CeAgGe, (11-20) film, roughly 9 Å in thickness, outermost Ce sites occupied by Gd
functional: DFT-PBEsol
calculated band gap: 0.00 eV

MoPt3Ni3(0001) surface in P6_3/m, film 8.6 angstroms in thickness
functional: vdW-DF2
calculated band gap: 0.00 eV

La2Co2B3C in P1
functional: DFT-r2SCAN
calculated band gap: 0.00 eV

Hg5SeTe4 in I-4, (100) surface, 5.1 Å film
functional: DFT-r2SCAN
calculated band gap: 1.98 eV

TiNi6Ge6(10-11) surface in P6/mmm, film 3.8 angstroms in thickness
functional: DFT-r2SCAN
calculated band gap: 0.00 eV

La5PSe4(100) surface in I4/mmm, film 8.5 angstroms in thickness
functional: r2SCAN+rVV10
calculated band gap: 0.00 eV

BaAu2Sn(10-10) surface in R-3m, film 8.2 angstroms in thickness
functional: rMS-RPBEl
calculated band gap: 0.00 eV

MgNbOsGa(110) surface in F-43m, film 19.9 angstroms in thickness
functional: HISS+SOC
calculated band gap: 0.00 eV

Hf2CoSn(010) surface in P2_1/m, film 7.2 angstroms in thickness
functional: DFT-HSE06
calculated band gap: 0.00 eV

Ba3WO6 in R-3
functional: evGW0@r2SCAN
calculated band gap: 4.79 eV

Sc2CS(11-20) surface in P6_3/mmc, film 8.5 angstroms in thickness
functional: DFT-HSE06
calculated band gap: 0.93 eV

KAgC2(110) surface in P4/mmm, film 6.0 angstroms in thickness
functional: DFT-HSE06
calculated band gap: 3.95 eV

Ta2NbAsP2 in Amm2, (010) surface, 19.9 Å film
functional: DFT-HSE06
calculated band gap: 0.00 eV

BaCu2In(10-10) surface in P6_3/mmc, film 3.9 angstroms in thickness
functional: DFT-PBEsol
calculated band gap: 0.00 eV

Rb2AuCuTe2, (100) film, film thickness ~8 Å, plane indexed on the ordered lattice, K replacing the outermost Rb atoms
functional: HISS
calculated band gap: 2.40 eV

ScNiCu in Cmcm, (100) surface, 3.9 Å film
functional: HSEsol
calculated band gap: 0.00 eV

Fe3Al2(100) surface in Fdd2, film 8.6 angstroms in thickness
functional: DFT-r2SCAN
calculated band gap: 0.00 eV

PtAg3 in C2/m, (010) surface, 4.2 Å film
functional: DFT-HSE06
calculated band gap: 0.00 eV

Sr2Cu2Zn in Immm
functional: DFT-HSE06
calculated band gap: 0.00 eV

ZrMoGe(001) surface in Pnma, film 16.6 angstroms in thickness
functional: DFT-HSE06
calculated band gap: 0.00 eV

Sc2ZnGa(110) surface in Fm-3m, film 9.3 angstroms in thickness
functional: DFT-HSE06
calculated band gap: 0.00 eV

Zr4SnSe10 in C2/m, sheet, 2 monolayers
functional: HSE06+D3
calculated band gap: 0.99 eV

SrLa2 in P-3m1, (10-11) surface, 15.5 Å film
functional: DFT-HSE06
calculated band gap: 0.00 eV

ZrCoSi(001) surface in Pnma, film 17.6 angstroms in thickness
functional: DFT (LDA)
calculated band gap: 0.00 eV

TaRuRhGe(100) surface in I-4m2, film 4.0 angstroms in thickness
functional: HSE12s+SOC
calculated band gap: 0.00 eV

Mg2SeI2 in P-3m1
functional: rVV10
calculated band gap: 2.29 eV

Cu4MnSe4 in I-42m
functional: DFT-r2SCAN
calculated band gap: 0.00 eV

Y2Sc2Cu4O4TeSe3 in I4mm
functional: DFT-HSE06
calculated band gap: 1.87 eV

TaNb2Al(110) surface in P4/mmm, film 9.5 angstroms in thickness
functional: DFT-HSE06
calculated band gap: 0.00 eV

Li2BaCaP2 in P-3m1, (11-20) surface, 4.4 Å film
functional: SCAN+rVV10
calculated band gap: 0.95 eV

BaPd2InAl(100) surface in P4/nmm, film 9.1 angstroms in thickness
functional: mBEEF
calculated band gap: 0.00 eV

V5Cr4 in I4/mmm, (100) surface, 8.7 Å film
functional: DFT-r2SCAN
calculated band gap: 0.00 eV